Crystal, Space group, Case, Functional, Remark, Result
breaking of the germanium–germanium bond in Ge(SiH3)2(OH)-GeH3 (a molecular model of SiGe) by the HF2⁻ ion in water, -, "1 M etchant, +3 explicit H2O, direct reaction, no adduct formed", ωB97M-V/C-PCM//B3LYP-D4, "this method missed its lab check; in ωB97M-V/SMD it lies below a neighboring minimum, so is no barrier from that side", "Gibbs energy of the third transition state relative to the separated reactants (H transfer, 25 °C) 121.9 kJ/mol"
Si–Si bond scission by HF2⁻ in water for the silicon model cluster SiH2(OH)–Si(OH)3, -, "extra explicit waters: 3, etchant: 1 M, mechanism: associative, path: alternative to the lowest found", PBE0-D3(BJ)/SMD//B3LYP-D4, this method missed its lab check, Gibbs energy barrier at 25 °C (largest rise from the reactants or any minimum reached first) 89.8 kJ/mol
the Cu vacancy on fcc Cu(331), -, ideal cut, DFT-r2SCAN, this method missed its lab check on pure metals' adatoms, "migration barrier (along [-110]) 0.62 eV; activation energy of diffusion, formation plus migration (along [-110]) 0.92 eV; migration barrier (across [-110]) 1.29 eV; activation energy of diffusion, formation plus migration (across [-110]) 1.59 eV"
interstitial B at the Σ3 (112)[1-10] symmetric tilt grain boundary in L12 Al3Sc, -, solute coverage of one atom per 1.64 nm², DFT-r2SCAN, not checked against measurements, segregation energy from an interstitial site in bulk Al3Sc (negative if bound) (most stable site) -1.20 eV
"NH2/NH-terminated β-Si3N4(0001) (6.0 NH2 nm⁻², 6.0 NH nm⁻²)", -, "band of the symmetric C-H stretch of CH2 bonded to C and Si (one mode per cell) at the reacting site after the step N-H* + Si(nPr)Cl3 → N-Si(nPr)Cl2* + HCl, simulation cell of 1.5 nm²", DFT-PBEsol, the product may have lower forms, mean length of the stretching bonds 1.109 Å
gas-phase dissociative ionization e⁻ + SnMe3(CF3) → SnMe2(CF3) + CH3⁺ + 2 e⁻, -, -, PBE0-D3(BJ)//ωB97X-D3(BJ), not checked against measurements, thermochemical threshold energy at 0 K 12.90 eV
aluminum nitride (AlN), -, "Si_i, charge state +4, free-carrier scattering neglected, directionally averaged", HSE06 (partly with r²SCAN force constants) + T-matrix and Boltzmann transport, "the same calculation in r2SCAN missed its lab check on dopants that give free carriers; the defect's scattering is probably a little low; rough, as an atom is too loosely held to be harmonic", lattice thermal conductivity at 300 K (1e17 defects/cm³) 338 W/(m K); lattice thermal conductivity at 300 K (1e18 defects/cm³) 325 W/(m K); lattice thermal conductivity at 300 K (1e19 defects/cm³) 253 W/(m K); lattice thermal conductivity at 300 K (1e20 defects/cm³) 104 W/(m K); lattice thermal conductivity at 300 K (1e21 defects/cm³) 28.2 W/(m K)
MoOBr3(a) → MoOBr2(a) + Br(a) on the Mo(110) surface with a preadsorbed carbon density of 8.9 atoms/nm², -, A = 1.12 nm², harmonic transition-state theory on optB88-vdW//rev-vdW-DF2, "the same calculation in rev-vdW-DF2 missed its lab check on clean surfaces' barriers; the surface itself rearranges; the layer rearranges into a higher form than its reference, and a lower one may exist; an adsorbed state may be short-lived; the layer rearranges into a lower form than its reference; the layer has a lower arrangement that the search missed; may include a further rebuilding of the surface", "log10 of the backward rate constant in s⁻¹ (300 °C, per site at unit coverages) 1.6"
GeAsSe, Pnna, "interstitial Ru, in the growth that favours it most, with chemical potentials relative to the elements of -1.15 eV for Ru", r²SCAN+rVV10 with HSE06 band edges, a lower state may be missing; not checked against measurements, formation energy with Fermi level at valence band top (charge -4) 11.17 eV; formation energy with Fermi level in mid gap 3.05 eV
wurtzite AlN with Zn on 16.7% of the cation sites and Zr on 16.7% of the cation sites, -, "(0001) film at +1% biaxial strain, one quasi-random Al32Zn8Zr8N48 cell", r²SCAN+rVV10, -, effective coordination number of Al 3.9; mean bond length of Al 1.907 Å; effective coordination number of Zn 3.9; mean bond length of Zn 2.047 Å; effective coordination number of Zr 4.0; mean bond length of Zr 2.072 Å
gas-phase reaction CoCp(CO) + SiH3OH → CoH(OSiH3)Cp(CO), -, "second reactant: a molecular model of a lone silanol, in its smallest model; surface modeled: silica", ωB97X-D3(BJ), -, Hirshfeld charge on the Co in the product 0.13 e
Hf(HN(CH3)2)(NH2)Cp adsorbed on Hf/N-terminated HfN(100), -, -, optB88-vdW//rev-vdW-DF2, the same calculation in rev-vdW-DF2 missed its lab check; the program warned about an electronic state, "formation energy (against Hf(s), CH4(g), NH3(g) and H2(g)) 3.99 eV"
elementary step CNH2* + * → CNH* + H* on Ru(0001), -, -, rev-vdW-DF2, -, N-H distance in the transition state (breaking bond) 1.50 Å; magnitude of the transition state's imaginary frequency (rigid slab) 1265 cm-1; net Bader charge on the adsorbate in the transition state -0.50 e; zero-point correction to the forward barrier -0.23 eV
"Ir(111), with a quarter layer of O in fcc hollows (2×2)", -, "Cl atom (bonded to H, and to Ir of the surface; donating an H bond to O) of intact adsorbed HCl, coverage 0.98 per nm²", r²SCAN ΔSCF on r²SCAN+rVV10 geometries, "not checked against measurements; at best metastable, as a reacted form is lower", "core-level Cl 2p3/2 binding-energy shift (relative to Cl bonded to H in gaseous HCl, after adding the adsorbate-free surface's work function) -1.50 eV; initial-state part of the Cl 2p3/2 shift (relative to Cl bonded to H in gaseous HCl, after adding the adsorbate-free surface's work function) 2.00 eV; final-state (screening) part of the Cl 2p3/2 shift (relative to Cl bonded to H in gaseous HCl, after adding the adsorbate-free surface's work function) -3.50 eV"
Ta_6 cluster on α-cristobalite SiO2(101) functionalized with F at 4.9 per nm², -, "minimum-energy configuration found, non-reacted with the surface", rev-vdW-DF2, the same calculation in r2SCAN+rVV10 missed its lab check; rests on an intact structure that is metastable against reacting with the surface, binding energy per atom against isolated adatoms (positive if bound) 5.13 eV; energy to detach one atom as an isolated adatom 6.19 eV; energy per atom relative to the bulk metal 2.94 eV; binding energy per atom against free atoms (positive if bound) 5.31 eV; energy to split into adsorbed clusters of 4 and 2 atoms 6.64 eV; energy to split into adsorbed clusters of 3 and 3 atoms 7.25 eV
gallium(III) nitride (GaN), -, "O_N-Sn_Ga, charge 0, atom: Sn with 3 N at 2.14 Å and 1 O at 2.70 Å, part of the defect", PBEsol ΔSCF on r²SCAN geometries, "such values missed their lab check, which had only other elements", core-level Sn 3d binding-energy shift (relative to Sn on Ga's site at charge +1) -1.63 eV